DFT results

compound; symmetry; method; calculated minimum direct energy gap [eV]
tetragonal ordered Sc₀.₅Ga₀.₅N; P4mm; SCAN; 0.825
BiAlSb2S6; R3m; HSE06+D3(BJ); 1.014